Computed values

Crystal  System  Functional  Remark  Energy relative to the bulk monoclinic (P21/c) phase and free HF and H2O at 0 K [meV per cation]
free-standing HfO2 slab (parent phase: polar orthorhombic Pca21, orientation: (011), cation layers: 8)  polar axis: c, surface substitution: one O by 2 F, substitutions per face: 3, cell area: 37 Å²  LDA on r²SCAN+rVV10 geometries  not checked against measurements; includes the effect of the field from its faces' net charge  -178.1